DFT results

With PBEsol on HSE06 geometries, we obtain for a Ta–vacancy defect pair (Ta_Zr–Vac_O) in monoclinic ZrO₂ (P2₁/c) (charge 0, spin 1/2, on the O site with 4 Zr at a mean 2.21 Å, about C1 symmetry, nucleus: Zr with 6 O at 2.08 to 2.22 Å, 3.34 Å from the atom with the most spin) (remark: hardly checked against measurements for such a metal; the isotropic part is numerically unsure by about 3 MHz; the isotropic part lacks core polarization) an isotropic hyperfine parameter a for zirconium-91 of 11.7 MHz.
With PBEsol on HSE06 geometries, we obtain for a La–Y defect pair (La_Hf–Y_Hf) in HfZrO₄ (Pc) (polar orthorhombic phase, Hf and Zr in alternate (001) planes, charge -1, spin 1/2, about C1 symmetry, nucleus: Zr with 7 O at 2.03 to 2.28 Å, 2.07 Å from the atom with the most spin) (remark: this charge is never the stable one; the isotropic part is numerically unsure by about 3 MHz; the isotropic part lacks core polarization) an isotropic hyperfine parameter a for zirconium-91 of 10.6 MHz.